- clean GaN(10-10), C atom (in CH3In; bonded to 3 H and In) of reacted InMe3 (split into CH3In (on Ga and N), CH3 (on N) and CH3 (on Ga)), surface concentration Γ = 1.01 nm⁻²: PBEsol ΔSCF on r2SCAN+rVV10 geometries (remark: its lab check passed, but had no case like this; other products may be lower) BE(C 1s) relative to E_vac of the surface prior to adsorption (single-line experimental calibration) 289.05 eV
- α-cristobalite SiO2(101) surface with 4.9 single silanol groups per nm², C atom (bonded to 3 H and C; one of 4 alike) of intact adsorbed Ti(OEt)4, surface concentration Γ = 0.61 nm⁻²: r2SCAN ΔSCF on r2SCAN+rVV10 geometries (remark: its lab check passed, but had no case like this) BE(C 1s) relative to E_vac of the surface prior to adsorption (single-line experimental calibration) 290.02 eV
- bare Mo(110), C atom (bonded to 3 H and C; one of 3 alike) of intact adsorbed (2,4-dimethylpentadienyl)(ethylcyclopentadienyl)ruthenium, coverage 0.89 per nm²: PBEsol ΔSCF on r2SCAN+rVV10 geometries (remark: its lab check passed, but had no case like this; partly dissociated, with a bond stretched by over 18%; the hole is probably overscreened in this small cell; a charge-transfer final state, so the main line may lie higher) C 1s core-level binding energy (CLBE, Fermi-level reference, aligned to one measured peak) 285.85 eV
- amorphous HfO2 with a surface OH density of 6.7 nm⁻², C atom (bonded to H, C and N; 0.5 Å below the adsorbate-free surface's top heavy atom) of intact adsorbed imidazole, surface concentration Γ = 0.84 nm⁻²: PBEsol ΔSCF on r2SCAN+rVV10 geometries (remark: its lab check passed, but had no case like this; one small patch, and a learned potential made the glass) BE(C 1s) relative to E_vac of the surface prior to adsorption (single-line experimental calibration) 290.51 eV